O8Ti3V in C222, no. 21; HSE06; electronic dielectric constant: 5.21; index of refraction (n): 2.28; optical birefringence: 0.301; sub-gap reflectivity R: 0.153; electronic contribution to the polarizability: 19.2 Å³ per formula unit
Cs4Bi2CdCl12 in R-3m; r2SCAN+rVV10 and r2SCAN; vibrational frequency with the highest IR intensity: 223 cm⁻¹; IR intensity of the most intense mode: 1489 km/mol; total infrared intensity: 3206 km/mol; highest polar LO phonon frequency: 293 cm⁻¹
KScF4 in C2/m, holes; HSE06+SOC (remark: The holes are so heavy that they may hop rather than move in bands, which the calculation assumes); S at carrier concentration 1e+18 cm⁻³ and T = 600 K: 858 μV/K; S at carrier concentration 1e+19 cm⁻³ and T = 600 K: 660 μV/K; S at carrier concentration 1e+20 cm⁻³ and T = 600 K: 461 μV/K; S at carrier concentration 1e+21 cm⁻³ and T = 600 K: 262 μV/K
Al4BaO8Sr in Imm2, no. 44; r2SCAN (remark: signs depend on the cell's orientation); linear EO (Pockels) coefficient r42: -0.75 pm/V; linear EO (Pockels) coefficient r51: -0.72 pm/V; linear EO (Pockels) coefficient r13: -0.64 pm/V; linear EO (Pockels) coefficient r23: -0.24 pm/V; linear EO (Pockels) coefficient r33: -0.15 pm/V
O3SnZr in R-3, no. 148, electrons as charge carriers; HSE06+SOC; S at carrier concentration 1e+18 cm⁻³ and T = 300 K: -717 μV/K; S at carrier concentration 1e+19 cm⁻³ and T = 300 K: -518 μV/K; S at carrier concentration 1e+20 cm⁻³ and T = 300 K: -320 μV/K; S at carrier concentration 1e+21 cm⁻³ and T = 300 K: -124 μV/K
O4VW in I41md, no. 109; r2SCAN+U (remark: has imaginary modes; without LO-TO splitting); highest Γ-point phonon frequency: 836 cm⁻¹
LaTeF in P63/mmc; r2SCAN; highest polar LO phonon frequency: 305 cm⁻¹
BaPt2S4 in P21/m, no. 11, at 600 K; r2SCAN; median mean free path of heat-carrying phonons: 13 nm; κ-weighted median phonon speed: 1.8 km s⁻¹; median relaxation time of heat-carrying phonons: 6.8 ps
InMg2N4V in Pmn21, no. 31; r2SCAN (remark: signs depend on the cell's orientation); piezoelectric coefficient e15: 0.21 C m⁻²; piezoelectric coefficient e24: 0.31 C m⁻²; piezoelectric coefficient e31: 0.53 C m⁻²; piezoelectric coefficient e32: 0.42 C m⁻²; piezoelectric coefficient e33: -1.10 C m⁻²
MnWO4 in P2/c; r2SCAN+U and HSE06; vibrational frequency with the highest IR intensity: 546 cm⁻¹; IR intensity of the most intense mode: 1420 km/mol; total infrared intensity: 5847 km/mol; highest polar LO phonon frequency: 887 cm⁻¹
SrPt(PO4)2 in C2/m; r2SCAN; Fröhlich coupling constant α for electrons: 5.80; average longitudinal optical (LO) phonon energy: 39 meV
PtSi in I4/mcm, no. 140; PBEsol+SOC; resistivity at room temperature with current parallel to a: 42 μΩ·cm; resistivity parallel to c at room temperature: 13 μΩ·cm [lab value: PtSi (Pnma): resistivity 28 μΩ cm, resistivity 30 μΩ cm]
AgMnO2 in C2/m, no. 12; r2SCAN+U; silver phonon band centre: 118 cm⁻¹; manganese phonon band centre: 272 cm⁻¹; oxygen phonon band centre: 440 cm⁻¹
Bi2O7Zr2 in P21, no. 4; r2SCAN; shortest Zr–O distance: 2.03 Å; shortest Bi–O distance: 2.13 Å
BeMgO2 in Pna21, no. 33; r2SCAN; mean on-site interatomic force constant (IFC) for Mg: 229 N/m; mean on-site interatomic force constant (IFC) for Be: 240 N/m; mean on-site interatomic force constant (IFC) for O: 262 N/m
Cu8Fe2O21P4 in C2, no. 5; r2SCAN+U; shortest P–O distance: 1.52 Å; shortest Cu–O distance: 1.90 Å; shortest Fe–O distance: 1.97 Å
LaMnO4 in P21/c, no. 14; r2SCAN+U and HSE06; vibrational frequency with the highest IR intensity: 744 cm⁻¹; IR intensity of the most intense mode: 1014 km/mol; total infrared intensity: 5309 km/mol; highest polar LO phonon frequency: 912 cm⁻¹
Al5C3N in P63mc, no. 186; r2SCAN; √⟨u²⟩ per Cartesian component for Al at 298 K: 0.062 Å; √⟨u²⟩ per Cartesian component for C at 298 K: 0.061 Å; √⟨u²⟩ per Cartesian component for N at 298 K: 0.063 Å
Br6Ca2Sn in P-31m, no. 162, at 300 K; r2SCAN+rVV10; median speed of heat-carrying phonons along the highest-κ direction: 1.2 km s⁻¹; median τ_ph (heat carriers, highest-κ direction): 5.3 ps
CCoY in P42/mmc, no. 131, at 600 K; r2SCAN; frequency ω at which the normalized cumulative κ_L reaches 50%: 150 cm⁻¹; frequency ω at which the normalized cumulative κ_L reaches 90%: 291 cm⁻¹
LiY(BH4)4 in P-42m; r2SCAN+rVV10; energy above the ground-state hull: 15 meV/atom; E_coh: 3.44 eV per atom; ρ: 1.24 g cm⁻³
CaGa2O4 in P21/c, at 600 K; r2SCAN; κ_ph ∥ a: 1.4 W/mK; κ_lat (b axis): 1.5 W/mK; c-axis lattice thermal conductivity: 1.6 W/mK
Au2Ti in I4/mmm, no. 139; r2SCAN (remark: has imaginary modes); phonon ω_min (imaginary modes negative): -29 cm⁻¹; maximum phonon frequency: 251 cm⁻¹
H9InN2O8P2 in Fdd2, no. 43; r2SCAN; ΔE_f: -1.40 eV per atom